Compound	Space group	System	Method	Remark	Result
α-gallium(III) nitride	-	N-site H (H_N)	G0W0@r2SCAN + r2SCAN relaxation energies	the host's gap may be too narrow; not converged with the cell's size; not checked against measurements	trap level Et − Ev (+2/0) 2.35 eV
elementary step HCO* + * → CH* + O* on Cu(111)	-	-	harmonic transition-state theory on r2SCAN+rVV10//rev-vdW-DF2	the same calculation in rev-vdW-DF2 missed its lab check on barriers	log10(kf/s⁻¹) at 200 °C -2.6; log10(kf/s⁻¹) at 300 °C 0.0; log10(kf/s⁻¹) at 400 °C 1.8; base-10 logarithm of the per-site reverse rate constant in s⁻¹ at 300 °C and unit coverages 4.0
gas-phase dissociative ionization e⁻ + mmp → CH3OCH2C(O)CH3 + CH3⁺ + 2 e⁻	-	parent molecule: 1-methoxy-2-methyl-2-propoxyl radical	ωB97M-V//ωB97X-D3(BJ)	not checked against measurements	thermodynamic threshold (T = 0 K) 9.97 eV
surface reaction Al(CH₃CH(CH₂)CH₃)2Cl(ads) → Al(CH₃CH(CH₂)CH₃)Cl(ads) + CH₃CH(CH₂)CH₃(ads) on IrAl(110) with mixed Al/Ir termination	-	-	r2SCAN+rVV10//rev-vdW-DF2	this method puts whole depositions too far uphill; an adsorbate has partly split	reaction energy relative to isolated adsorbed species, without coadsorbate interactions -0.23 eV
EtOH adsorbed on bare RuO2(110)	-	undissociated, 0.85 molecules/nm²	r2SCAN+rVV10	this method missed its lab check; the slab's magnetism is unchecked; the slab's magnetism is probably much exaggerated	E_ads (negative for stable adsorption) -1.86 eV
reactant complex (RC) of the protolysis InCl₃(g) + HCOOH(g) → In(HCOO)Cl₂(g) + HCl(g)	-	S = 0	ωB97X-D3(BJ)	-	entropy change from the isolated reactants at 298 K and 1 bar -154.5 J/(mol K); Hirshfeld fragment charge (first reactant) -0.16 e
the gas-phase dissociative ionization e⁻ + GaMe(NH2)2 → GaMe(NH2) + NH2⁺ + 2 e⁻	-	-	B2GP-PLYP-D3(BJ)//ωB97X-D3(BJ)	not checked against measurements	thermodynamic threshold (T = 0 K) 14.95 eV
low-cristobalite SiO₂ (101) facet terminated by single silanols at 4.9/nm²	-	Cl atom (in C2H6ClSi; bonded to Si; accepting 2 H bonds from O) of the adsorbed product of the step O-H* + SiMe3Cl → O-SiMe2Cl* + CH4, θ = 0.61 nm⁻²	r2SCAN on r2SCAN+rVV10 geometries	the product may have lower forms	ground-state partial charge on Cl from Bader analysis -0.76 e; final-state Bader charge of Cl, including the core-hole charge 0.02 e; Bader electron gain ΔN of the adsorbate in response to core ionization (overestimates the transferred charge) 0.10
the reaction CH2NH* → CH2N* + H* on Ir(111)	-	-	rev-vdW-DF2	-	r(N···H) of the scissile bond in the transition structure 1.35 Å; magnitude of the imaginary frequency at the transition state in the rigid-slab approximation 1175 cm⁻¹; transition-state net Bader charge of the adsorbate -0.33 e; zero-point vibrational energy correction to the forward reaction barrier -0.18 eV
gas-phase dissociation PH2(tBu)⁺ → PH(tBu) + H⁺	-	-	ωB97M-V//ωB97X-D3(BJ)	not checked against measurements	dissociation energy D_0 8.34 eV
gaseous WF6(NHMe2)	-	name: (dimethylamine)hexafluorotungsten	ωB97X-D3(BJ)	-	vibrational zero-point energy 3.084 eV
HF-assisted hydrolysis of the Si–N bond in the silicon nitride cluster model Si(NH₂)₃-N(SiH₃)₂ in aqueous solution	-	3 added explicit waters, c(etchant) = 1 mol/L, along the associative path	PBE0-D3(BJ)/SMD//B3LYP-D4	this method missed its lab check; probably overstates the barrier, as another protonated group would leave first; ωB97M-V's Si-N barriers are far below those from measured etch rates	ΔG‡ at 25 °C (maximum rise in G from the reactants or any prior minimum) 85.0 kJ mol⁻¹; log10 of the Eyring rate constant per bond (s⁻¹) at 25 °C and 1 M etchant -2.1
Si(100)-(2×1), with one H on each dimer atom	-	C atom (in C2H5; bonded to 2 H and C, and to Si of the surface) of reacted C2H4 (turned into C2H5 (with H from the slab, on Si)), coverage 0.85 per nm²	r2SCAN+rVV10	other products may be lower	r(C-H) 1.10 Å; length of the C–C bond 1.52 Å; carbon–silicon bond distance to the surface 1.89 Å; height h above the top non-H atom of the adsorbate-free slab 1.8 Å
monoclinic zirconium oxide	-	Zr-site Rh (Rh_Zr), defect charge of -1	r2SCAN meta-GGA	such values missed their lab check, which had only other elements	initial-state Zr 3d BE shift vs. pristine bulk (one atom at 3.8 Å from the defect center, lower-valued of 2 distinct environments there) -0.36 eV; initial-state chemical shift of the zirconium 3d binding energy, referenced to the perfect lattice, for the atom with the higher value of 2 distinct kinds lying 3.8 Å from the centre of the defect -0.27 eV
rutile germanium oxide	P4₂/mnm, no. 136	Ge-site Zn (Zn_Ge), defect charge of -2	r2SCAN meta-GGA	such values missed their lab check	oxygen 1s initial-state chemical shift in binding energy, referenced to the perfect lattice and averaged over the 4 atoms in the lower-valued of 2 distinct sets lying 2.0 Å from the centre of the defect -1.67 eV; O 1s BE(defective) − BE(pristine), initial state only, 2-atom mean for the higher-valued of 2 kinds of site at 2.0 Å from the defect centre -1.40 eV; Ge 2p core-electron binding energy shift ΔCEBE referenced to defect-free bulk (initial-state model, mean of 2 atoms at a distance of 2.8 Å from the defect centre) -0.95 eV; O 1s core-electron binding energy shift ΔCEBE referenced to defect-free bulk (initial-state model, mean of 2 atoms at a distance of 3.3 Å from the defect centre) -0.56 eV; O 1s core-electron binding energy shift ΔCEBE referenced to defect-free bulk (initial-state model, mean of 2 atoms at a distance of 3.4 Å from the defect centre) -0.56 eV; Ge 2p core-electron binding energy shift ΔCEBE referenced to defect-free bulk (initial-state model, mean of 3 atoms at a distance of 3.4 Å from the defect centre) -0.69 eV
amorphous Ga-Zn mixed oxide with a molar Ga-to-Zn ratio of 1:1	-	Ga atom (bonded to 4 O; 3.78 Å from the defect) at an O vacancy holding one H (charge +1; as H on metal; the missing O was bonded to 1 Ga and 3 Zn; nearest metals Zn at 1.7 Å, Zn at 1.8 Å, Zn at 2.6 Å, Ga at 3.2 Å and Ga at 3.2 Å)	HSE06 on r2SCAN geometries	such values missed their lab check; a learned potential made the glass; includes a lasting rearrangement of the glass; the sign means little, as η is near 1	NQCC C_Q for Ga-71 -28.6 MHz
reaction Ru(EtCp)* + O* → Ru(cyclo[C(CH2CH3)CCHCHCH])* + OH* on Ru(10-15)	-	-	rev-vdW-DF2	this method puts whole depositions too far uphill	reaction energy relative to isolated adsorbed species, without coadsorbate interactions 0.53 eV
amorphous In-Ga-Zn oxide (In:Ga:Zn = 2:1:1)	-	Ga atom (bonded to 4 O; 3.94 Å from the defect) at interstitial H (charge -1; as H on metal; nearest metals Zn at 1.6 Å, Zn at 1.7 Å, In at 2.6 Å, Ga at 2.9 Å and Zn at 3.2 Å)	HSE06 on r2SCAN geometries	such values missed their lab check; a learned potential made the glass; usually not the lowest form at this charge; includes a lasting rearrangement of the glass	NQCC C_Q for Ga-71 21.9 MHz
SrPd₄B	Pnma, no. 62	DFT-r2SCAN optimised structure, b0 < a0 < c0	r2SCAN + Boltzmann transport with a constant mean free path	this method missed its lab check; the mean Hall coefficient's sign depends on the scattering that is assumed; the bands' parts of the mean Hall coefficient nearly cancel, so unequal scattering could change even its sign; so anisotropic that a polycrystal's value can lie far from the mean	initial slope dρ_H/dB of the ordinary Hall resistivity for B ∥ a at 295 K (negative if electron-like) 8.76 ×10⁻¹⁰ m³/C; normal Hall coefficient at 295 K (low field along b, negative for n-type conduction) -1.23 ×10⁻¹⁰ m³/C; ordinary part of the weak-field Hall coefficient at 295 K for H//c (RH < 0 if electron-like) -7.41 ×10⁻¹⁰ m³/C; direction-averaged initial slope dρ_H/dB of the ordinary Hall resistivity at 295 K (negative if electron-like) 0.039 ×10⁻¹⁰ m³/C
LaPdSn	P6̄2m, no. 189	r2SCAN-relaxed structure	HSE06 hybrid DFT	-	average carrier speed at the Fermi level 4.73 ×10⁵ m/s
F dopant at the O site of amorphous Ga-Zn-O with cation ratio Ga:Zn = 1:2	-	where the host O had one 1.82 Å bond to Ga and two bonds to Zn of 1.92 and 1.99 Å	HSE06 (relaxed in HSE06)	a learned potential made the glass; not checked against measurements; one site in one model; includes a lasting rearrangement of the glass	trap depth Ec − Et (+1/-1) -0.60 eV
aqueous oxidation of the Si-Si bond of Si(OSiH3)3-SiH3 (a cluster model of silicon under its native oxide) by peracetic acid	-	multistep oxidation in 1 M etchant with 3 extra explicit solvent waters	ωB97M-V/SMD//B3LYP-D4	this method missed its lab check; the change with temperature is unreliable	ΔG‡ at 80 °C (maximum rise in G from the reactants or any prior minimum) 98.1 kJ mol⁻¹; log10 of the Eyring rate constant per bond (s⁻¹) at 80 °C and 1 M etchant -1.6
hydroxyl-terminated wurtzite ZnO(0001) with bridging OH at a surface density of 5.6 nm⁻²	-	surface Zn atom (bonded to 4 O; 1.3 Å below the adsorbate-free surface's top heavy atom; one of 2 alike) beside intact adsorbed EtOH, θ = 0.92 nm⁻²	PBEsol ΔSCF on r2SCAN+rVV10 geometries	the slab has an unscreened polarization field; the slab's own field lowers the top's lines by roughly 0.2 eV against the substrate's; its calibration, in a metal, may not carry over; at best metastable, as a reacted form is lower; a bond of the surface opens	EB(Zn 2p3/2) (adsorbate-free surface E_vac = 0, calibrated to one experimental line) 1024.51 eV
gas-phase electron-impact dissociative ionization e + SeF₄ → SeF₃⁺ + F + 2e	-	-	ωB97M-V//ωB97X-D3(BJ)	not checked against measurements	thermodynamic threshold (T = 0 K) 12.63 eV
Si₃H₈ adsorbed on RhSi(011) (MnP type, b < a < c setting) with Si termination	-	-	detailed balance with unit sticking on optB88-vdW//rev-vdW-DF2	the same calculation in rev-vdW-DF2 missed its lab check on binding energies; some starts fell apart, so it may be short-lived	desorption rate constant at 200 °C, log10(k/s⁻¹) 9.6; desorption rate constant at 300 °C, log10(k/s⁻¹) 11.3; desorption rate constant at 400 °C, log10(k/s⁻¹) 12.4
Lu-substituted wurtzite GaN (16.7% cation-site substitution)	-	(0001) thin film under -2% biaxial strain, one quasirandom Ga₄₀Lu₈N₄₈ supercell, monodomain state	DFT-LDA	the same calculation in r2SCAN+rVV10 missed its lab check	d33,f (clamped film, out-of-plane) 2.39 pm/V
a-In–Ga–Zn–O with cation ratio In:Ga:Zn = 4:2:3	-	O atom (bonded to 2 In, 1 Ga and 1 Zn at 1.85 to 2.21 Å), defect-free, melt-quenched sample 5	r2SCAN meta-GGA	such values missed their lab check; a learned potential made the glass	NQCC C_Q for ¹⁷O 2.49 MHz; EFG tensor asymmetry 0.77
a-In–Ga–Zn–O with cation ratio In:Ga:Zn = 10:1:1	-	O atom (neighbours Zn at 1.98 Å (which has 4 O), Zn at 1.99 Å (5 O), In at 2.13 Å (5 O), In at 2.14 Å (5 O)), pristine, quenched model 4, 1 eV broadening, energies calibrated against the measured ZnO peak	LAK with a full core hole on r2SCAN geometries	not checked against measurements; a learned potential made the glass	O K-edge XAS peak cross-section (1st of 3 peaks) 1.04 Mb; absolute height of the 2nd of 3 peaks in the oxygen K-edge absorption spectrum 0.52 Mb; maximum cross-section of the 3rd of 3 peaks in the O K-edge absorption spectrum 0.64 Mb
CH₃N(C)CH* on Co(0001)	-	-	optB88-vdW//rev-vdW-DF2	the same calculation in rev-vdW-DF2 missed its lab check	formation energy w.r.t. CH₄(g) + NH₃(g) + H₂(g) 3.98 eV
gaseous Ni(OH)2	-	name: dihydroxonickel	B2GP-PLYP-D3(BJ)//ωB97X-D3(BJ)	not checked against measurements; an electronic state is unsure	ionisation energy (vertical) 10.90 eV
reaction Al(N(CH3)2)2(acac)* → Al(N(CH3)2)2* + acac* on Al-terminated θ-CuAl2(001)	-	acac: acetylacetonate	harmonic transition-state theory on rev-vdW-DF2	this method missed its lab check on barriers; the surface itself rearranges; DFT didn't follow the whole path	log10(kf/s⁻¹) at 200 °C -0.4; log10(kf/s⁻¹) at 300 °C 1.9; log10(kf/s⁻¹) at 400 °C 3.5; base-10 logarithm of the per-site reverse rate constant in s⁻¹ at 300 °C and unit coverages 2.0; log10 of the reactive uptake coefficient per gas-surface collision at T = 300 °C 0.0
fragmentation of adsorbed CHCN into CH and CN adspecies on Si-terminated NiSi₂(111)	-	-	optB88-vdW//rev-vdW-DF2	not checked against measurements	reaction energy relative to isolated adsorbed species, without coadsorbate interactions 0.78 eV